HSE06 gives Hg substituting for Cd (next to 3 S and 1 Te) in MgCd2STe2 (space group P3m1) (1 in 8) a calculated largest energy gap near the Fermi level of 1.083 eV and a calculated gap between the highest occupied and lowest unoccupied levels of 1.083 eV.

HSE12s gives the (010) facet of NiPS (space group Pca21) (film 11.0 angstroms in thickness) a work function Φ of 5.36 eV.

HISS predicts that Ba2Sr2Ge2AsSe7 (space group P1) (widely separated impurity pair) has a calculated largest energy gap near the Fermi level of 1.120 eV and a calculated gap between the highest occupied and lowest unoccupied levels of 1.120 eV.

EAM (force field) predicts that Fe2Co3Ni2 (space group R3m) has an atomic volume of 11.2 A^3/atom.

MACE-MPA-0 (machine-learned potential) predicts that Y3AuZn2AlGa2 (space group Amm2) has a heat of formation of -0.60 eV/atom.

PBEsol predicts that the (11-20) facet of Ti4CuAl3 (space group R3m) (film 5.7 angstroms in thickness) (remark: doubtful: the cells may differ in a second way, such as a distortion that only some of them made, so their differences needn't come from the stated change) has a surface energy per unit area of 1.60 J/m^2.

PBEsol predicts that a thin (010)-oriented layer of Ta5Sn (around 14 Å thick, {110} surface in the parent cubic setting, substitutional Nb on the outermost Ta sites) has an average distance from each atom to its closest neighbor of 2.811 Å, a height difference Δz between the highest and lowest atoms of 11.30 Å and a substituent–host NN distance in the slab of 2.743 Å.

WC predicts that the (010) surface of Pb5SnTe6 (space group C2/m) (6.8 Å film) has a work function Φ of 4.08 eV.

LDA gives BaMg2Sb2 (space group C2/c) a calculated largest energy gap near the Fermi level of 1.029 eV and a calculated gap between the highest occupied and lowest unoccupied levels of 1.029 eV.

r2SCAN gives Se_Te (site 1 of 3) in Sc4SiTe3 (space group P2/c) (1 of 12 replaced) a ΔE_sub of -0.95 eV.

PBEsol predicts that Heusler ScPd2Sn has an electronic density of states near the Fermi level (within about 0.4 eV) of 0.481 states/eV per atom.

PET-OMAD-S (machine-learned potential) predicts that Pb6Sn6S8Te3Se (space group Cm) has a B_0 of 50 GPa.

optB88-vdW predicts that Ta_V in ZrV2B2 (space group I4/mmm) (1 of 10 replaced) (remark: doubtful: it includes the strain energy of another functional's geometry) has a ΔE_sub of 0.64 eV.

r2SCAN gives BaYPd2Ga2 (space group P-3m1) a heat of formation of -0.80 eV/atom.

PBEsol predicts that the (110) facet of TiMnRuSn (space group F-43m) (film 8.7 angstroms in thickness) has an electronic density of states near the Fermi level (within about 0.2 eV) of 0.602 states/eV per atom, a near-E_F spin polarization of -42.47 % and a maximum site-projected spin moment of 3.358 Bohr magnetons.

r2SCAN gives the (10-11) facet of SrLa2 (space group P-3m1) (film 18.6 angstroms in thickness) a work function Φ of 2.63 eV.

HSE06 gives the (100) facet of In2AlNP2 (space group Imm2) (film 9.4 angstroms in thickness) an ionization potential (IP) of 5.49 eV.

HSE06 gives Sb substituting for Ge in W2GeSi3 (space group P21/m) (1 in 4) an electronic density of states near the Fermi level (within about 0.4 eV) of 0.147 states/eV per atom.

PET-OMat-S (machine-learned potential) predicts that Ir_Ni in a sheet of NiS2 (1 of 8 replaced) has a ΔE_sub of 1.01 eV.

r²SCAN+SOC predicts that neutral Vac_La (14-fold site) in La3GeN (space group C2/m) (relative to the pure elements, supercell of 30 atoms) (remark: doubtful: it includes the strain energy of another functional's geometry) has a ΔE_f of 1.07 eV.

r2SCAN predicts that Sr4P2ClBr (space group P2/m) has a lattice constant a of 7.692 Å, a length of lattice vector b of 4.448 Å and a unit-cell parameter c of 7.705 Å.

TM gives Pd3CuZn (space group Cmcm) (remark: doubtful: it includes the strain energy of another functional's geometry) a heat of formation of -0.32 eV/atom.

r2SCAN predicts that Ba2Ru2AsPF2 (space group Imma) has an atomic volume of 20.0 A^3/atom.

PET-MAD-S 1.6 (machine-learned potential) predicts that Sc3AsS2 (space group P-3m1) has a shear modulus (VRH average) of 57.68 GPa, a polycrystalline Young's modulus (Hill) of 142.7 GPa, an elastic stiffness constant C11 of 162.3 GPa, an elastic stiffness constant C12 of 45.70 GPa, an elastic stiffness constant C13 of 62.95 GPa and an elastic stiffness constant C33 of 146.0 GPa.